Relaxed structures from a DFT study of Rh on Si's site at the perfect screw dislocation in Si (Fd-3m)

They can include metastable forms and reference structures, such as a clean host or a free molecule. Learned potentials proposed many of the starting structures, and made any amorphous part.

The defect in the dipole's cell (RhSi575, net moment 1 μB), relaxed in r2SCAN:
576
Lattice="20.3435 -18.8596 1.9249 19.8426 18.8596 -1.9245 0 0 15.3992" pbc="T T T"
Si 28.894 9.82 -0.962
Si 13.284 8.966 -0.685
Si 26.658 9.083 -0.743
Si 24.44 5.947 -0.551
Si 13.28 6.61 -0.623
Si 15.504 9.773 -0.551
Si 24.413 13.01 -0.578
Si 17.766 5.877 -0.46
Si 19.985 6.683 -0.453
Si 19.975 9.04 -0.495
Si 22.197 9.842 -0.539
Si 15.502 12.131 -0.517
Si 22.19 12.202 -0.486
Si 17.721 12.934 -0.444
Si 17.796 3.523 -0.319
Si 17.698 15.289 -0.314
Si 19.91 16.104 -0.293
Si 15.743 0.366 -0.023
Si 22.35 0.425 -0.03
Si 39.053 0.385 0.009
Si 19.845 18.456 -0.046
Si 13.577 -0.451 0.052
Si 26.59 -0.271 0.055
Si 5.594 0.441 0.08
Si 28.752 0.547 0.226
Si 24.644 -3.496 0.413
Si 13.509 -2.809 0.362
Si 5.485 2.785 0.359
Si 34.521 3.473 0.383
Si 32.301 2.652 0.503
Si 11.324 -3.699 0.644
Si 26.834 -2.629 0.596
Si 7.718 3.508 0.61
Si 11.31 -6.018 0.716
Si 7.71 5.883 0.707
Si 30.021 6.678 0.835
Si 29.143 -9.033 0.926
Si 29.14 -6.667 0.852
Si 30.026 9.035 0.914
Si 9.058 -6.682 1.039
Si 9.925 9.016 0.978
Si 9.926 6.652 1.054
Si 31.354 -5.895 1.192
Si 27.743 3.701 1.214
Si 27.77 6.018 1.151
Si 12.16 9.762 1.196
Si 25.548 9.85 1.233
Si 31.343 -3.518 1.289
Si 14.411 5.846 1.349
Si 25.546 12.215 1.297
Si 6.764 -2.664 1.377
Si 12.207 2.679 1.353
Si 25.582 2.731 1.43
Si 16.634 6.646 1.439
Si 23.33 6.699 1.396
Si 16.626 9.003 1.39
Si 23.322 9.06 1.369
Si 18.847 9.806 1.43
Si 14.377 12.914 1.395
Si 4.545 -3.486 1.498
Si 33.575 -2.799 1.534
Si 14.428 3.487 1.494
Si 21.108 5.901 1.478
Si 18.838 12.162 1.474
Si 21.056 12.967 1.462
Si 10.29 -0.548 1.605
Si 18.924 2.737 1.638
Si 21.137 3.545 1.609
Si 21.027 15.321 1.603
Si 33.45 -0.455 1.812
Si 23.556 -0.306 1.915
Si 2.193 0.416 1.906
Si 12.41 0.355 1.885
Si 19.004 0.387 1.909
Si 35.681 0.36 1.911
Si 16.795 -0.428 1.958
Si 6.676 -0.339 2.027
Rh 25.718 0.468 2.028
Si 19.154 -16.122 2.178
Si 21.366 -15.306 2.201
Si 21.313 -3.512 2.219
Si 16.84 -2.781 2.19
Si 21.346 -12.951 2.333
Si 19.102 -6.688 2.342
Si 14.627 -3.585 2.292
Si 23.537 -2.677 2.279
Si 35.649 2.704 2.26
Si 4.36 3.574 2.285
Si 16.882 -12.216 2.37
Si 23.565 -12.149 2.41
Si 16.88 -9.856 2.423
Si 23.565 -9.791 2.445
Si 19.103 -9.048 2.383
Si 14.637 -5.94 2.42
Si 21.324 -5.875 2.357
Si 14.658 -13.022 2.458
Si 25.789 -6.63 2.526
Si 10.157 -2.772 2.511
Si 31.134 3.472 2.542
Si 12.418 -9.086 2.619
Si 25.785 -8.985 2.586
Si 12.421 -6.738 2.628
Si 28.031 -3.497 2.61
Si 28.023 -5.866 2.716
Si 28.682 0.563 2.743
Si 8.814 2.868 2.657
Si 31.145 5.841 2.685
Si 8.711 0.561 2.932
Si 28.893 9.827 2.894
Si 7.936 -5.866 3.032
Si 11.059 5.849 3.047
Si 32.505 -6.746 3.113
Si 28.879 2.858 3.058
Si 26.667 6.708 3.141
Si 26.663 9.068 3.135
Si 7.948 -3.497 3.152
Si 30.234 -2.768 3.235
Si 11.062 3.483 3.185
Si 13.284 6.635 3.233
Si 13.277 8.998 3.17
Si 24.459 5.885 3.298
Si 15.504 9.781 3.3
Si 22.194 9.834 3.307
Si 15.495 12.138 3.332
Si 24.409 12.999 3.261
Si 34.707 -3.589 3.449
Si 24.481 3.503 3.401
Si 17.76 5.869 3.386
Si 19.981 6.675 3.392
Si 19.972 9.032 3.352
Si 22.188 12.193 3.36
Si 17.715 12.941 3.406
Si 3.394 -2.718 3.481
Si 15.569 2.699 3.475
Si 17.786 3.513 3.524
Si 17.69 15.297 3.539
Si 36.92 -2.785 3.551
Si 22.256 2.757 3.553
Si 19.902 16.107 3.562
Si 3.24 -0.378 3.82
Si 20.143 -0.402 3.846
Si 36.863 -0.431 3.781
Si 15.615 0.357 3.831
Si 22.354 0.406 3.801
Si 32.435 0.357 3.846
Si 39.073 0.384 3.832
Si 19.826 18.458 3.827
Si 13.388 -0.457 3.933
Si 26.763 -0.509 3.872
Si 5.406 0.436 3.899
Si 22.492 -16.094 4.1
Si 18.025 -15.346 4.136
Si 17.962 -3.566 4.129
Si 20.176 -2.751 4.109
Si 30.288 -0.535 4.124
Si 13.495 -2.802 4.21
Si 5.472 2.795 4.211
Si 34.507 3.485 4.244
Si 18.004 -12.989 4.274
Si 24.687 -12.932 4.338
Si 20.225 -12.181 4.267
Si 20.22 -9.823 4.31
Si 15.76 -6.725 4.332
Si 22.44 -6.66 4.307
Si 17.979 -5.921 4.259
Si 24.652 -3.496 4.265
Si 13.534 -12.245 4.429
Si 15.758 -9.083 4.363
Si 22.443 -9.02 4.355
Si 24.663 -5.858 4.411
Si 32.281 2.682 4.38
Si 26.91 -12.152 4.511
Si 13.538 -9.89 4.497
Si 26.911 -9.797 4.527
Si 11.262 -3.525 4.458
Si 26.907 -2.776 4.474
Si 7.658 3.684 4.497
Si 11.268 -5.9 4.553
Si 7.67 6.003 4.574
Si 29.146 -6.688 4.709
Si 30.017 6.648 4.678
Si 29.14 -9.046 4.774
Si 9.93 9.024 4.832
Si 30.019 9.012 4.758
Si 9.052 -6.668 4.898
Si 9.923 6.666 4.901
Si 31.398 -6.02 5.025
Si 27.802 5.874 5.021
Si 31.41 -3.7 5.095
Si 27.806 3.496 5.116
Si 12.159 9.776 5.073
Si 25.533 9.869 5.078
Si 25.532 12.224 5.149
Si 6.773 -2.696 5.197
Si 12.216 2.65 5.23
Si 14.41 5.833 5.195
Si 23.329 6.682 5.229
Si 16.626 9 5.238
Si 23.32 9.048 5.208
Si 4.551 -3.503 5.335
Si 14.436 3.47 5.346
Si 21.104 5.901 5.323
Si 16.633 6.641 5.288
Si 18.849 9.805 5.277
Si 18.841 12.163 5.319
Si 14.38 12.915 5.254
Si 21.062 12.971 5.308
Si 33.592 -2.811 5.378
Si 25.58 2.759 5.36
Si 21.037 15.328 5.448
Si 8.692 0.531 5.454
Si 18.916 2.735 5.48
Si 21.128 3.546 5.452
Si 33.627 -0.451 5.674
Si 6.572 -0.372 5.732
Si 18.996 0.384 5.721
Si 25.665 0.422 5.714
Si 16.799 -0.432 5.754
Si 23.447 -0.383 5.776
Si 2.192 0.414 5.804
Si 35.802 0.361 5.757
Si 12.305 0.325 5.878
Si 19.16 -16.126 6.022
Si 21.373 -15.316 6.046
Si 16.833 -2.783 6.028
Si 14.621 -3.592 6.135
Si 21.293 -3.534 6.071
Si 23.51 -2.724 6.13
Si 35.666 2.701 6.099
Si 4.356 3.572 6.141
Si 21.35 -12.96 6.181
Si 16.879 -12.214 6.223
Si 19.098 -9.052 6.235
Si 19.093 -6.696 6.195
Si 21.313 -5.889 6.208
Si 14.656 -13.017 6.319
Si 23.57 -12.158 6.26
Si 16.876 -9.856 6.275
Si 23.563 -9.803 6.295
Si 14.635 -5.948 6.26
Si 12.407 -9.09 6.44
Si 25.79 -9.026 6.432
Si 12.411 -6.732 6.429
Si 25.785 -6.666 6.375
Si 8.823 2.754 6.364
Si 31.115 3.481 6.428
Si 28.036 -3.568 6.486
Si 10.166 -2.882 6.504
Si 31.132 5.85 6.547
Si 28.019 -5.917 6.588
Si 30.332 -0.584 6.661
Si 28.891 9.814 6.737
Si 10.271 -0.577 6.782
Si 7.918 -5.863 6.89
Si 30.269 -2.892 6.949
Si 11.042 5.847 6.893
Si 26.653 6.721 6.945
Si 32.502 -6.728 7.011
Si 7.917 -3.497 7.031
Si 11.031 3.478 7.008
Si 13.284 8.966 7.015
Si 26.657 9.071 6.957
Si 28.908 2.752 7.068
Si 13.28 6.61 7.077
Si 15.504 9.773 7.149
Si 24.412 13.008 7.119
Si 17.767 5.876 7.236
Si 24.441 5.916 7.154
Si 19.987 6.681 7.241
Si 19.975 9.038 7.202
Si 22.2 9.836 7.15
Si 15.501 12.131 7.182
Si 22.191 12.197 7.207
Si 34.705 -3.591 7.304
Si 3.413 -2.72 7.322
Si 15.585 2.706 7.332
Si 24.453 3.56 7.277
Si 17.72 12.934 7.254
Si 36.915 -2.783 7.411
Si 22.239 2.763 7.397
Si 17.796 3.521 7.375
Si 17.697 15.289 7.386
Si 19.909 16.105 7.406
Si 32.375 0.32 7.557
Si 22.281 0.411 7.646
Si 13.578 -0.451 7.746
Si 3.368 -0.376 7.678
Si 20.079 -0.404 7.691
Si 36.857 -0.432 7.672
Si 15.745 0.364 7.667
Si 39.05 0.386 7.702
Si 19.842 18.457 7.65
Si 26.658 -0.385 7.751
Si 5.594 0.441 7.78
Si 22.486 -16.092 7.96
Si 18.035 -15.34 7.979
Si 17.946 -3.565 7.976
Si 20.158 -2.754 7.956
Si 28.773 0.533 7.997
Si 18.009 -12.986 8.121
Si 20.228 -12.181 8.113
Si 17.967 -5.921 8.109
Si 24.644 -3.512 8.114
Si 13.509 -2.81 8.059
Si 5.485 2.785 8.059
Si 34.52 3.469 8.083
Si 24.688 -12.932 8.198
Si 20.221 -9.825 8.158
Si 15.751 -9.082 8.214
Si 22.442 -9.022 8.204
Si 15.747 -6.725 8.184
Si 22.436 -6.666 8.157
Si 32.3 2.647 8.203
Si 13.522 -12.231 8.283
Si 13.523 -9.866 8.345
Si 24.659 -5.869 8.256
Si 11.323 -3.701 8.342
Si 26.865 -2.709 8.275
Si 7.718 3.507 8.311
Si 26.904 -12.134 8.411
Si 26.908 -9.784 8.408
Si 11.309 -6.021 8.415
Si 7.711 5.882 8.41
Si 30.014 6.671 8.538
Si 29.147 -9.053 8.638
Si 29.152 -6.695 8.573
Si 30.022 9.03 8.614
Si 9.057 -6.686 8.739
Si 9.926 9.013 8.691
Si 9.926 6.649 8.761
Si 31.363 -5.908 8.895
Si 27.749 3.685 8.934
Si 27.762 6.005 8.859
Si 12.162 9.759 8.899
Si 25.547 9.85 8.929
Si 31.359 -3.533 8.991
Si 14.412 5.845 9.048
Si 25.546 12.215 8.994
Si 6.764 -2.665 9.076
Si 12.208 2.678 9.053
Si 16.636 6.645 9.137
Si 23.324 6.707 9.087
Si 16.627 9.002 9.089
Si 23.319 9.064 9.062
Si 18.848 9.806 9.127
Si 14.379 12.912 9.098
Si 4.544 -3.488 9.197
Si 33.586 -2.804 9.235
Si 25.565 2.792 9.214
Si 14.429 3.486 9.194
Si 21.105 5.904 9.176
Si 18.838 12.162 9.173
Si 21.057 12.966 9.157
Si 10.293 -0.548 9.304
Si 18.916 2.737 9.336
Si 21.127 3.548 9.308
Si 21.027 15.321 9.301
Si 33.467 -0.458 9.502
Si 23.332 -0.383 9.628
Si 2.191 0.417 9.604
Si 12.415 0.354 9.584
Si 18.985 0.387 9.607
Si 25.493 0.438 9.571
Si 35.692 0.36 9.604
Si 16.781 -0.43 9.656
Si 6.677 -0.34 9.727
Si 19.153 -16.122 9.876
Si 21.365 -15.306 9.9
Si 21.279 -3.54 9.917
Si 16.835 -2.783 9.889
Si 21.345 -12.951 10.032
Si 19.089 -6.7 10.042
Si 14.623 -3.588 9.991
Si 23.489 -2.724 9.97
Si 35.653 2.704 9.958
Si 4.359 3.575 9.985
Si 16.879 -12.221 10.07
Si 23.564 -12.149 10.11
Si 16.874 -9.862 10.122
Si 23.565 -9.791 10.145
Si 19.096 -9.057 10.082
Si 14.634 -5.943 10.12
Si 21.307 -5.894 10.056
Si 14.655 -13.026 10.158
Si 25.79 -6.63 10.228
Si 10.159 -2.773 10.21
Si 31.153 3.484 10.246
Si 12.414 -9.089 10.318
Si 25.784 -8.985 10.287
Si 12.418 -6.741 10.328
Si 28.038 -3.498 10.315
Si 28.026 -5.866 10.423
Si 8.815 2.866 10.357
Si 31.152 5.849 10.387
Si 28.797 0.566 10.515
Si 8.713 0.56 10.631
Si 28.895 9.832 10.594
Si 7.937 -5.866 10.73
Si 32.508 -6.75 10.819
Si 28.906 2.873 10.774
Si 11.062 5.846 10.75
Si 26.661 6.722 10.843
Si 26.664 9.078 10.835
Si 7.949 -3.497 10.851
Si 30.249 -2.774 10.931
Si 11.064 3.48 10.887
Si 13.286 6.634 10.934
Si 13.279 8.997 10.873
Si 24.437 5.939 11.011
Si 15.506 9.78 11
Si 22.192 9.841 11.002
Si 15.497 12.137 11.034
Si 24.409 13 10.958
Si 24.449 3.587 11.129
Si 17.759 5.87 11.086
Si 19.978 6.678 11.091
Si 19.971 9.034 11.051
Si 22.187 12.197 11.057
Si 17.716 12.941 11.107
Si 34.71 -3.591 11.153
Si 3.393 -2.718 11.179
Si 15.569 2.699 11.176
Si 17.784 3.513 11.225
Si 17.691 15.297 11.241
Si 36.922 -2.785 11.253
Si 22.243 2.771 11.255
Si 19.903 16.106 11.262
Si 26.769 -0.334 11.438
Si 3.238 -0.378 11.518
Si 36.867 -0.431 11.48
Si 15.618 0.358 11.538
Si 22.282 0.421 11.531
Si 32.498 0.358 11.55
Si 39.075 0.384 11.532
Si 19.826 18.457 11.528
Si 13.391 -0.457 11.635
Si 20.098 -0.4 11.561
Si 5.405 0.436 11.598
Si 22.492 -16.093 11.799
Si 18.028 -15.345 11.835
Si 17.955 -3.568 11.83
Si 20.165 -2.752 11.812
Si 30.381 -0.548 11.827
Si 13.497 -2.802 11.911
Si 5.472 2.795 11.91
Si 34.519 3.49 11.944
Si 18.006 -12.988 11.974
Si 24.687 -12.931 12.038
Si 20.226 -12.179 11.967
Si 20.221 -9.821 12.01
Si 15.757 -6.725 12.032
Si 22.439 -6.656 12.006
Si 17.975 -5.922 11.96
Si 24.637 -3.484 11.958
Si 13.539 -12.24 12.129
Si 15.758 -9.082 12.063
Si 22.443 -9.016 12.055
Si 24.661 -5.847 12.107
Si 26.853 -2.656 12.087
Si 32.298 2.684 12.08
Si 26.91 -12.15 12.212
Si 13.54 -9.887 12.197
Si 26.91 -9.794 12.228
Si 11.264 -3.524 12.158
Si 7.658 3.684 12.196
Si 11.269 -5.898 12.253
Si 7.67 6.003 12.273
Si 29.139 -6.67 12.42
Si 30.021 6.657 12.377
Si 29.136 -9.034 12.482
Si 9.929 9.027 12.531
Si 30.022 9.02 12.457
Si 9.053 -6.665 12.597
Si 9.923 6.667 12.6
Si 31.397 -6.019 12.728
Si 27.804 5.895 12.719
Si 31.404 -3.7 12.803
Si 27.808 3.522 12.812
Si 12.158 9.779 12.774
Si 25.532 9.878 12.778
Si 25.532 12.23 12.848
Si 6.774 -2.696 12.896
Si 12.217 2.648 12.931
Si 14.411 5.832 12.897
Si 23.313 6.72 12.938
Si 16.628 9 12.939
Si 23.312 9.075 12.913
Si 4.551 -3.502 13.034
Si 14.437 3.47 13.048
Si 21.099 5.91 13.026
Si 16.634 6.641 12.99
Si 18.85 9.805 12.978
Si 18.843 12.163 13.02
Si 14.38 12.915 12.956
Si 21.064 12.97 13.009
Si 33.591 -2.811 13.082
Si 25.573 2.805 13.051
Si 21.039 15.327 13.148
Si 8.692 0.531 13.153
Si 18.913 2.738 13.184
Si 21.122 3.555 13.158
Si 33.655 -0.452 13.388
Si 6.571 -0.372 13.431
Si 18.994 0.389 13.448
Si 25.661 0.467 13.364
Si 16.799 -0.43 13.469
Si 23.452 -0.363 13.459
Si 2.191 0.414 13.504
Si 35.821 0.362 13.466
Si 12.306 0.324 13.58
Si 19.162 -16.124 13.722
Si 21.374 -15.314 13.746
Si 16.835 -2.781 13.733
Si 14.623 -3.59 13.837
Si 21.295 -3.525 13.771
Si 23.508 -2.705 13.826
Si 35.672 2.703 13.801
Si 4.356 3.573 13.84
Si 21.353 -12.957 13.881
Si 16.883 -12.21 13.923
Si 19.101 -9.047 13.935
Si 19.096 -6.691 13.895
Si 21.316 -5.882 13.908
Si 14.662 -13.012 14.018
Si 23.572 -12.153 13.96
Si 16.88 -9.852 13.974
Si 23.566 -9.795 13.995
Si 14.637 -5.945 13.961
Si 12.41 -9.085 14.14
Si 25.793 -9.012 14.13
Si 12.413 -6.728 14.13
Si 25.786 -6.647 14.07
Si 8.823 2.754 14.063
Si 31.128 3.489 14.121
Si 27.987 -3.454 14.151
Si 10.167 -2.881 14.204
Si 31.139 5.857 14.243
Si 27.999 -5.838 14.273
Si 30.353 -0.574 14.338
Si 10.271 -0.576 14.482
Si 7.92 -5.86 14.59
Si 30.249 -2.875 14.642
Si 11.043 5.845 14.59
Si 26.656 6.737 14.643
Si 32.5 -6.725 14.714
Si 7.918 -3.495 14.73
Si 11.031 3.477 14.707
Si 28.919 2.778 14.755
Si 34.703 -3.59 15.007
Si 3.414 -2.72 15.022
Si 15.586 2.707 15.035
Si 24.452 3.598 14.965
Si 36.914 -2.783 15.113
Si 22.25 2.772 15.093
Si 32.383 0.328 15.258
Si 3.369 -0.377 15.377
Si 20.127 -0.392 15.407
Si 36.861 -0.433 15.382
Si 22.486 -16.092 15.66
Si 18.039 -15.338 15.681
Si 17.958 -3.557 15.679
Si 20.173 -2.742 15.663
Si 18.013 -12.983 15.821
Si 20.231 -12.177 15.813
Si 17.974 -5.914 15.81
Si 24.689 -12.93 15.897
Si 20.225 -9.82 15.858
Si 15.756 -9.077 15.914
Si 22.445 -9.015 15.904
Si 15.753 -6.719 15.884
Si 22.442 -6.657 15.856
Si 13.528 -12.225 15.981
Si 13.527 -9.86 16.045
Si 24.663 -5.856 15.954
Si 26.904 -12.13 16.109
Si 26.908 -9.778 16.104
